DFT results

Formula	Case	Functional	Remark	Lower bound on the base-10 logarithm of the uptake rate on Co(0001) relative to SiOCH at 150 °C	Upper bound on log10 of the uptake-rate ratio, Co(0001) to SiOCH, at 150 °C
bare Co(0001) vs. methylated a-SiO₂ as a SiOCH model (2.8 nm⁻² Si-CH₃, 1.4 nm⁻² OH)	initial uptake of bis(ethylcyclopentadienyl)ruthenium after the inhibitor butanal (100 Pa; a full layer wherever it stays), precursor at 10 Pa	transition-state theory on rev-vdW-DF2//r2SCAN+rVV10 (no better than guessing on published processes)	this method missed its lab check on sticking probabilities; first steps on ideal surfaces, not a film's selectivity; one patch of a glass that a learned potential made; the limits are for a further step that takes 1 s or no time; the slab may have a lower form; this approach missed its lab check on selectivity; uptake on Co(0001) is rough; uptake on SiOCH may be too high	-31.0	-28.0